Simulation summary

Task: estimate the r2SCAN meta-GGA result for NaNd2RuO6 in P21/c.
Answer: mean on site force constant (Na) 101 N/m, mean on site force constant (Nd) 193 N/m, mean on site force constant (Ru) 573 N/m and mean on site force constant (O) 180 N/m

Task: estimate the r2SCAN meta-GGA result for pyrochlore Gd2Ir2O7.
Answer: mean on site force constant (Gd) 192 N/m, mean on site force constant (Ir) 565 N/m and mean on site force constant (O) 212 N/m

Task: estimate the r2SCAN meta-GGA result for A15 Nb3Ir.
Answer: mean on site force constant (Nb) 200 N/m and mean on site force constant (Ir) 160 N/m

Q: What does r2SCAN meta-GGA give for Cd2P3I in C2/c?
A: The mean on site force constant (Cd) is 70 N/m, the mean on site force constant (P) is 195 N/m and the mean on site force constant (I) is 47 N/m.

Task: estimate the r2SCAN meta-GGA result for Ba3Nb2O7 in I4/mmm.
Answer: mean on site force constant (Ba) 99 N/m, mean on site force constant (Nb) 385 N/m and mean on site force constant (O) 148 N/m

Task: estimate the r2SCAN meta-GGA result for Al2SiS in I-42d.
Answer: mean on site force constant (Al) 147 N/m, mean on site force constant (Si) 198 N/m and mean on site force constant (S) 127 N/m

Task: estimate the r²SCAN+U result for Sr2AlWO6 in I4/mmm.
Answer: mean on site force constant (Sr) 108 N/m, mean on site force constant (Al) 278 N/m, mean on site force constant (W) 607 N/m and mean on site force constant (O) 213 N/m

Task: estimate the r2SCAN meta-GGA result for La4Ti3O12 in R-3.
Answer: mean on site force constant (La) 175 N/m, mean on site force constant (Ti) 357 N/m and mean on site force constant (O) 173 N/m

Q: What does r2SCAN meta-GGA give for Sr2MgGe2O7 in P-421m?
A: The mean on site force constant (Sr) is 100 N/m, the mean on site force constant (Mg) is 236 N/m, the mean on site force constant (Ge) is 609 N/m and the mean on site force constant (O) is 242 N/m.

Q: What does r2SCAN meta-GGA give for BiB2O4F in P32?
A: The mean on site force constant (Bi) is 205 N/m, the mean on site force constant (B) is 502 N/m, the mean on site force constant (O) is 362 N/m and the mean on site force constant (F) is 175 N/m.

Q: What does r²SCAN+U+rVV10 give for MoI3 in P63/mcm?
A: The mean on site force constant (Mo) is 162 N/m and the mean on site force constant (I) is 73 N/m.

Q: What does r2SCAN meta-GGA give for Ca2SF2 in P-3m1?
A: The mean on site force constant (Ca) is 113 N/m, the mean on site force constant (S) is 111 N/m and the mean on site force constant (F) is 75 N/m.

Q: What does r²SCAN+U give for ZnNiPt2O6 in Cmmm?
A: The mean on site force constant (Zn) is 106 N/m, the mean on site force constant (Ni) is 373 N/m, the mean on site force constant (Pt) is 686 N/m and the mean on site force constant (O) is 288 N/m.

Q: What does r²SCAN+rVV10 give for CmHBr2 in P63/mmc?
A: The mean on site force constant (Cm) is 170 N/m, the mean on site force constant (H) is 64 N/m and the mean on site force constant (Br) is 72 N/m.

Task: estimate the r2SCAN meta-GGA result for Cu2NiSiS4 in Fmm2.
Answer: mean on site force constant (Cu) 78 N/m, mean on site force constant (Ni) 111 N/m, mean on site force constant (Si) 262 N/m and mean on site force constant (S) 176 N/m

Q: What does r²SCAN+rVV10 give for BaDy2S4 in Pnma?
A: The mean on site force constant (Ba) is 80 N/m, the mean on site force constant (Dy) is 138 N/m and the mean on site force constant (S) is 103 N/m.